Calculations on Cr1 Mn3 Rh12 [#123] with r2SCAN meta-GGA yield a resistivity times mean free path along worst axis of 12.3 ×10⁻¹⁶ Ω m² and a spin polarisation of current of 3 %. With r2SCAN meta-GGA, we obtain for Ag1 Pd2 [#12] a resistivity times mean free path along worst axis of 15.2 ×10⁻¹⁶ Ω m². With r2SCAN meta-GGA, we obtain for Ag1 As2 Zr6 [#189] a resistivity times mean free path along worst axis of 35.5 ×10⁻¹⁶ Ω m². Calculations on Ag5 Ba4 Pd2 [#10] with r2SCAN meta-GGA yield a resistivity times mean free path along worst axis of 37.1 ×10⁻¹⁶ Ω m². Calculations on Al3 La2 Pd4 [#64] with r2SCAN meta-GGA yield a resistivity times mean free path along worst axis of 27.8 ×10⁻¹⁶ Ω m². With r2SCAN meta-GGA, we obtain for Au3 Mg1 Sr3 [#12] a resistivity times mean free path along worst axis of 37.1 ×10⁻¹⁶ Ω m². Calculations on Fe1 Nb6 W5 [#71] with r2SCAN meta-GGA yield a resistivity times mean free path along worst axis of 14.0 ×10⁻¹⁶ Ω m². With r2SCAN meta-GGA, we obtain for Au2 Ca1 Ga2 [#139] a resistivity times mean free path along worst axis of 11.8 ×10⁻¹⁶ Ω m².